ilmenite-type MgSnO3 in R-3 by HSE06 => complexity factor of the electrons in HSE06 1, electron mass in HSE06, in the lightest direction 0.32 mₑ, electron mass in HSE06, in the heaviest direction 0.34 mₑ, assured complexity factor of the electrons in HSE06 1, assured density-of-states mass of the electrons in HSE06 0.32 mₑ, least vertical distance from the electrons' band to the next, near its edge, in HSE06, up to 5 eV 3.38 eV